Computed values

1. uncovered TiN(100) compared with amorphous TiO2 having an OH density of 4.1 nm⁻², initial uptake of TiCl4 with no inhibitor, precursor pressure of 10 Pa: transition-state theory on optB88-vdW//r2SCAN+rVV10 (no better than guessing on published processes) (remark: r2SCAN+rVV10 missed its lab check on sticking probabilities; first steps on ideal surfaces, not a film's selectivity; one patch of a glass that a learned potential made; this approach missed its lab check on selectivity; uptake on TiN(100) may be too high; uptake on TiO2 may be too high) log10 of the uptake rate on TiN(100) over that on TiO2 (150 °C) 0.0, log10 of the uptake rate on TiN(100) over that on TiO2 (250 °C) 0.0, log10 of the uptake rate on TiN(100) over that on TiO2 (350 °C) 0.0